DFT results

Formula & Theory & Remark & E_TS relative to the gas-phase reactant [eV] \\
\hline
decomposition of adsorbed Co(CH₂CHCH₂)(CO)₃ to adsorbed Co(CH₂CHCH₂)(CO)₂ and adsorbed CO on Co/Si-terminated CoSi(100) & r2SCAN+rVV10//rev-vdW-DF2 & the same calculation in rev-vdW-DF2 missed its lab check; the slab's lower magnetic state isn't used & -1.93 \\